We ran DFT-PBEsol on a neutral vacancy on the platinum sublattice (site 1 of 3) in Ga3Pt4CaSr2 in P-4m2 (supercell size: 30 atoms) and found that its DOS within ~0.4 eV of E_F is 0.481 states/eV per atom.
When a Cd2KF5(100) slab in Immm (5.2 Å thick) is calculated with r2SCAN+D3(BJ)-ATM, the E_vac − E_VBM is 7.1 eV.
When BaFeO6I in P312 is calculated with DFT-HSE06 (remark: not the ground state), the calculated widest DOS gap near the Fermi level E_F is 2.994 eV, the calculated gap between the highest occupied and lowest unoccupied levels is 2.994 eV and the largest local magnetic moment (spin contribution) is 4.174 Bohr magnetons.
When an ordered CuIn0.5Al0.5S2(100) slab in I-42m (13.5 Å thick) is calculated with WC (remark: doubtful: it includes the strain energy of another functional's geometry), the surface energy σ is 0.9 J m-2.
We ran DFT-PBEsol on an Y2MgBaO5(100) slab in Immm (3.8 Å thick) and found that its calculated E_g^dir is 2.596 eV.
We ran PET-OMat-S (machine-learned potential) on CuAgCo2 in R3m and found that its ΔH_f is 0.2 eV/atom.
We ran HSEsol on a sheet of VPtSe4 (remark: doubtful) and found that its conduction band minimum below the vacuum level is 4.5 eV.
We ran DFT-PBEsol on a RuMo2V3(010) slab in Cmmm (6.4 Å thick) and found that its surface energy σ is 3.1 J m-2.
We ran DFT-PBEsol on lead replacing tin in cadmium stannate in Pbam (1 out of 4) and found that its ΔE_sub is 2.5 eV.
When neutral silicon on the germanium site (site 1 of 2) in ordered Ge0.125Si0.875 in R3m (supercell size: 48 atoms) is calculated with DFT-HSE06, the calculated widest DOS gap near the Fermi level E_F is 1.133 eV and the calculated gap between the highest occupied and lowest unoccupied levels is 1.133 eV.
We ran DFT-HSE06 on a CoRu4Hf5(110) slab in P4/mmm (6.8 Å thick) and found that its calculated band gap is 0.0 eV.
We ran DFT-PBEsol on the (110) surface of ScCo in Pm-3m (6.5 Å film) (remark: doubtful) and found that its surface energy σ is 2.0 J m-2.
When a CoVSi(001) slab in Pnma (13.5 Å thick) is calculated with optPBE-vdW (remark: doubtful: it includes the strain energy of another functional's geometry), the surface energy σ is 3.0 J m-2.
We ran DFT-PBEsol on tin replacing lead in Pb2SrTe3 in C2/m (1 out of 10) and found that its calculated widest DOS gap near the Fermi level E_F is 1.080 eV and its calculated gap between the highest occupied and lowest unoccupied levels is 1.080 eV.
Experimentally, KBr (Fm-3m) has an ionisation energy of 8.37 eV (photoelectric threshold). We ran WC on the (001) surface of rock-salt KBr in Fm-3m (16.4 Å film) and found that its E_vac − E_VBM is 6.0 eV.
When Ga5RhIrBa in C2/m is calculated with MACE-MPA-0 (machine-learned potential), the volume per atom is 21 Å3/atom.